Computed values

Cd2 La1 Pd1 [Cmcm], r2SCAN structure, axes a < c < b
functional: r2SCAN meta-GGA
average Fermi velocity: 5.46 ×10⁵ m/s

SrPtSn [Pnma], r2SCAN structure, axes b < a < c
functional: HSE06 hybrid DFT
average Fermi velocity: 6.79 ×10⁵ m/s

Bi3 Cu1 Zr5 [P63/mcm], r2SCAN structure
functional: LAK
average Fermi velocity: 4.10 ×10⁵ m/s

Ge3 Ir1 La1 [I4mm], r2SCAN structure
functional: LAK
average Fermi velocity: 6.65 ×10⁵ m/s

CsCl-type LuRh, r2SCAN structure
functional: r2SCAN with spin–orbit coupling
average Fermi velocity: 7.02 ×10⁵ m/s

Ru4 Sn6 Y1 [I-42m], r2SCAN structure
functional: r2SCAN meta-GGA
average Fermi velocity: 1.74 ×10⁵ m/s

Ir1 Si1 Ti1 [Pnma], r2SCAN structure, axes b < a < c
functional: GGA-PBEsol
average Fermi velocity: 2.12 ×10⁵ m/s

PdGa [P213], r2SCAN structure
functional: r2SCAN meta-GGA
average Fermi velocity: 7.23 ×10⁵ m/s